{"formula": "Li₂Au₃Cl₆", "sg": "C2/m, monoclinic", "case": "at a pressure of 1.5 GPa", "xc": "DFT-PBE", "length of lattice vector a [Å]": 7.870, "unit-cell edge length b [Å]": 6.758, "unit-cell edge length c [Å]": 9.254, "theoretical density [g cm⁻³]": 5.548, "mean nearest-neighbor separation [Å]": 2.392, "shortest Au–neighbor distance in the first coordination shell [Å]": 2.342}